Calculated properties

Q: What does SevenNet-0 (machine-learned potential) give for ZrMn2O6 (P-31m) (remark: not the ground state)?
A: The shear modulus (Hill average) is 81.10 GPa, the Young's modulus (Hill average) is 217.5 GPa, the elastic constant C11 is 345.0 GPa, the elastic constant C12 is 174.8 GPa, the elastic constant C13 is 184.9 GPa and the elastic constant C33 is 278.3 GPa.

Task: estimate the GFN1-xTB (tight binding) result for GaAl2PAs2 (I-4m2).
Answer: shear modulus (Hill average) 32.37 GPa, Young's modulus (Hill average) 83.26 GPa, elastic constant C11 115.7 GPa, elastic constant C12 30.09 GPa, elastic constant C13 50.25 GPa and elastic constant C33 91.37 GPa

Q: What does SevenNet-l3i5 (machine-learned potential) give for NbRuMo (P3m1)?
A: The shear modulus (Hill average) is 43.22 GPa, the Young's modulus (Hill average) is 120.8 GPa, the elastic constant C11 is 313.2 GPa, the elastic constant C12 is 193.0 GPa, the elastic constant C13 is 125.2 GPa and the elastic constant C33 is 275.8 GPa.

Q: What does PET-OMat-S (machine-learned potential) give for AgAl2B6 (P6/mmm)?
A: The shear modulus (Hill average) is 65.20 GPa, the Young's modulus (Hill average) is 176.5 GPa, the elastic constant C11 is 472.3 GPa, the elastic constant C12 is 145.3 GPa, the elastic constant C13 is 56.96 GPa and the elastic constant C33 is 376.6 GPa.

Q: What does PBEsol give for Ba2SrAl2As4 (C2/m)?
A: The shear modulus (Hill average) is 24.19 GPa, the Young's modulus (Hill average) is 60.80 GPa, the Poisson's ratio (Hill average) is 0.257, the longitudinal speed of sound in a polycrystal is 3.914 km/s, the transverse speed of sound in a polycrystal is 2.240 km/s and the elastic Debye temperature is 245.8 K.

Task: estimate the PET-OMAD-S+D3(BJ) (machine-learned potential) result for Sc2In2YN5 (R3m).
Answer: shear modulus (Hill average) 111.6 GPa, Young's modulus (Hill average) 279.2 GPa, elastic constant C11 357.3 GPa, elastic constant C12 112.9 GPa, elastic constant C13 98.05 GPa and elastic constant C33 349.7 GPa

Q: What does PET-OMAD-S (machine-learned potential) give for Cd4SSe2Te (P-4m2)?
A: The shear modulus (Hill average) is 15.06 GPa, the Young's modulus (Hill average) is 41.07 GPa, the elastic constant C11 is 76.05 GPa, the elastic constant C12 is 31.80 GPa, the elastic constant C13 is 44.15 GPa and the elastic constant C33 is 59.94 GPa.

Task: estimate the PBEsol result for CsRbCa2Bi2 (P4mm).
Answer: shear modulus (Hill average) 8.95 GPa, Young's modulus (Hill average) 22.87 GPa, elastic constant C11 35.11 GPa, elastic constant C12 5.38 GPa and elastic constant C13 11.84 GPa

Task: estimate the PET-OMat-S (machine-learned potential) result for Ir10NiAg (I4/mmm).
Answer: shear modulus (Hill average) 151.4 GPa, Young's modulus (Hill average) 384.1 GPa, highest zone-centre vibration of the computed cell 209.5 cm⁻¹, energy of mixing from Ir5Ni and Ir5Ag in the P4/mmm structure 35.30 meV/atom, Poisson's ratio (Hill average) 0.268 and longitudinal speed of sound in a polycrystal 4.896 km/s

Task: estimate the MACE-MPA-0 (machine-learned potential) result for Hf2MoNi (P4/mmm).
Answer: shear modulus (Hill average) 55.83 GPa, Young's modulus (Hill average) 147.4 GPa, elastic constant C11 244.6 GPa, elastic constant C12 103.6 GPa, elastic constant C13 82.54 GPa and elastic constant C33 209.3 GPa

Q: What does PET-OMat-S (machine-learned potential) give for BaSr3Ca4Sb4 (Amm2)?
A: The shear modulus (Hill average) is 22.15 GPa, the Young's modulus (Hill average) is 53.60 GPa, the highest zone-centre vibration of the computed cell is 217.3 cm⁻¹, the energy of mixing from SrCaSb and BaCaSb in the I4/mmm structure is 5.196 meV/atom, the Poisson's ratio (Hill average) is 0.210 and the longitudinal speed of sound in a polycrystal is 3.864 km/s.

Q: What does MACE-MPA-0 (machine-learned potential) give for Y2Cu2Ga (Cmmm)?
A: The shear modulus (Hill average) is 29.51 GPa, the Young's modulus (Hill average) is 77.78 GPa, the Poisson's ratio (Hill average) is 0.318, the longitudinal speed of sound in a polycrystal is 4.243 km/s, the transverse speed of sound in a polycrystal is 2.193 km/s and the elastic Debye temperature is 268.1 K.

Task: estimate the MACE-MPA-0 (machine-learned potential) result for Mg4Sc4CoNi (Cmmm).
Answer: shear modulus (Hill average) 28.85 GPa, Young's modulus (Hill average) 73.68 GPa, highest zone-centre vibration of the computed cell 238.8 cm⁻¹, energy of mixing from Mg2Sc2Co and Mg2Sc2Ni in the I4/mmm structure 3.351 meV/atom, Poisson's ratio (Hill average) 0.277 and longitudinal speed of sound in a polycrystal 5.385 km/s

Q: What does PET-OMAD-S (machine-learned potential) give for Nb4SiC2P (P-6m2)?
A: The shear modulus (Hill average) is 118.4 GPa, the Young's modulus (Hill average) is 298.7 GPa, the elastic constant C11 is 321.6 GPa, the elastic constant C12 is 123.4 GPa, the elastic constant C13 is 166.3 GPa and the elastic constant C33 is 325.6 GPa.

Q: What does MACE-MPA-0 (machine-learned potential) give for PtPbPO6 (P312)?
A: The shear modulus (Hill average) is 45.86 GPa, the Young's modulus (Hill average) is 117.3 GPa, the elastic constant C11 is 223.4 GPa, the elastic constant C12 is 96.06 GPa, the elastic constant C13 is 42.06 GPa and the elastic constant C33 is 91.13 GPa.

Task: estimate the HSE06 result for HfZrMn4 (F-43m) (remark: doubtful).
Answer: shear modulus (Hill average) 75.90 GPa, Young's modulus (Hill average) 167.2 GPa, elastic constant C11 157.0 GPa, elastic constant C12 26.31 GPa, elastic constant C44 83.88 GPa and Poisson's ratio (Hill average) 0.101

Task: estimate the GFN1-xTB (tight binding) result for ordered Sn0.5Ge0.125Si0.375 (Cm).
Answer: shear modulus (Hill average) 21.23 GPa, Young's modulus (Hill average) 57.44 GPa, highest zone-centre vibration of the computed cell 353.8 cm⁻¹, energy of mixing from Ge5Si3 and Sn5Si3 in the Cm structure -50.29 meV/atom, Poisson's ratio (Hill average) 0.353 and Vickers hardness (empirical estimate) 3.206 GPa

Task: estimate the PET-OMat-S (machine-learned potential) result for TaNb3Cr8 (P-4m2).
Answer: shear modulus (Hill average) 63.87 GPa, Young's modulus (Hill average) 174.7 GPa, highest zone-centre vibration of the computed cell 394.0 cm⁻¹, energy of mixing from TaCr2 and NbCr2 in the Fd-3m structure -0.729 meV/atom, Poisson's ratio (Hill average) 0.368 and longitudinal speed of sound in a polycrystal 5.931 km/s

Q: What does PET-MAD-S 1.6 (machine-learned potential) give for Ba4GeP (P4/mmm)?
A: The shear modulus (Hill average) is 12.44 GPa, the Young's modulus (Hill average) is 32.63 GPa, the elastic constant C11 is 44.45 GPa, the elastic constant C12 is 27.41 GPa, the elastic constant C13 is 14.69 GPa and the elastic constant C33 is 57.05 GPa.

Q: What does PET-OMAD-S (machine-learned potential) give for ordered AlAs0.25P0.75 (P3m1)?
A: The shear modulus (Hill average) is 39.14 GPa, the Young's modulus (Hill average) is 101.0 GPa, the elastic constant C11 is 138.2 GPa, the elastic constant C12 is 60.45 GPa, the elastic constant C13 is 42.15 GPa and the elastic constant C33 is 154.4 GPa.

Task: estimate the PBEsol result for AgLiAl2Se4 (I-4).
Answer: shear modulus (Hill average) 17.87 GPa, Young's modulus (Hill average) 47.78 GPa, elastic constant C11 65.71 GPa, elastic constant C12 38.81 GPa, elastic constant C13 42.19 GPa and elastic constant C33 60.98 GPa

Task: estimate the MACE-MPA-0 (machine-learned potential) result for Zr4CdAg (P4/mmm).
Answer: shear modulus (Hill average) 30.96 GPa, Young's modulus (Hill average) 82.80 GPa, elastic constant C11 133.5 GPa, elastic constant C12 46.26 GPa, elastic constant C13 75.47 GPa and elastic constant C33 102.0 GPa

Task: estimate the PET-OMAD-S (machine-learned potential) result for Ga2PN (Cm).
Answer: shear modulus (Hill average) 60.09 GPa, Young's modulus (Hill average) 152.8 GPa, highest zone-centre vibration of the computed cell 558.0 cm⁻¹, energy of mixing from GaN and GaP in the P63mc structure 220.5 meV/atom, Poisson's ratio (Hill average) 0.271 and Vickers hardness (empirical estimate) 9.073 GPa

Q: What does PET-OMAD-S (machine-learned potential) give for ordered Ga0.25Al0.75N (Cm)?
A: The shear modulus (Hill average) is 110.2 GPa, the Young's modulus (Hill average) is 277.4 GPa, the Poisson's ratio (Hill average) is 0.258, the Vickers hardness (empirical estimate) is 16.64 GPa, the longitudinal speed of sound in a polycrystal is 9.185 km/s and the transverse speed of sound in a polycrystal is 5.243 km/s.

Q: What does EAM (force field) give for Zr2PdAl3 (R-3m) (remark: doubtful: it relaxed to a cell whose proportions differ from the given one's by over 8%)?
A: The shear modulus (Hill average) is 33.22 GPa, the Young's modulus (Hill average) is 91.37 GPa, the elastic constant C11 is 172.7 GPa, the elastic constant C12 is 104.9 GPa, the elastic constant C13 is 97.61 GPa and the elastic constant C33 is 157.3 GPa.

Task: estimate the PET-MAD-S 1.6 (machine-learned potential) result for LiInF4 (Cmmm).
Answer: shear modulus (Hill average) 35.09 GPa, Young's modulus (Hill average) 89.68 GPa, Poisson's ratio (Hill average) 0.278, longitudinal speed of sound in a polycrystal 5.016 km/s, transverse speed of sound in a polycrystal 2.782 km/s and elastic Debye temperature 402.2 K

Task: estimate the PET-OMat-S (machine-learned potential) result for LaAuGa6 (P4/mmm).
Answer: shear modulus (Hill average) 27.25 GPa, Young's modulus (Hill average) 72.20 GPa, elastic constant C11 88.06 GPa, elastic constant C12 65.40 GPa, elastic constant C13 46.40 GPa and elastic constant C33 127.3 GPa

Task: estimate the PBEsol result for CsRbGeF4Br2 (I-4m2).
Answer: shear modulus (Hill average) 4.17 GPa, Young's modulus (Hill average) 11.37 GPa, highest zone-centre vibration of the computed cell 552.1 cm⁻¹, energy of mixing from Rb2GeF4Br2 and Cs2GeF4Br2 in the I4/mmm structure 4.039 meV/atom, Poisson's ratio (Hill average) 0.363 and longitudinal speed of sound in a polycrystal 2.309 km/s

Task: estimate the PET-OMat-S (machine-learned potential) result for SrSnAs (Cmcm).
Answer: shear modulus (Hill average) 16.35 GPa, Young's modulus (Hill average) 41.49 GPa, Poisson's ratio (Hill average) 0.269, longitudinal speed of sound in a polycrystal 3.128 km/s, transverse speed of sound in a polycrystal 1.759 km/s and elastic Debye temperature 188.7 K

Task: estimate the MACE-MPA-0 (machine-learned potential) result for Li3Nb3FeOs2Sn3 (Imm2).
Answer: shear modulus (Hill average) 74.58 GPa, Young's modulus (Hill average) 196.1 GPa, highest zone-centre vibration of the computed cell 442.5 cm⁻¹, energy of mixing from LiNbFeSn and LiNbOsSn in the F-43m structure -3.476 meV/atom, Poisson's ratio (Hill average) 0.315 and longitudinal speed of sound in a polycrystal 5.289 km/s

Task: estimate the SevenNet-l3i5 (machine-learned potential) result for V4NiPd (Cmmm).
Answer: shear modulus (Hill average) 36.16 GPa, Young's modulus (Hill average) 101.8 GPa, Poisson's ratio (Hill average) 0.407, longitudinal speed of sound in a polycrystal 5.479 km/s, transverse speed of sound in a polycrystal 2.169 km/s and elastic Debye temperature 309.0 K

Task: estimate the MACE-MPA-0+D3(BJ) (machine-learned potential) result for Rb2Pt (Fm-3m).
Answer: shear modulus (Hill average) 4.60 GPa, Young's modulus (Hill average) 12.06 GPa, elastic constant C11 20.87 GPa, elastic constant C12 5.51 GPa, elastic constant C44 3.22 GPa and Poisson's ratio (Hill average) 0.311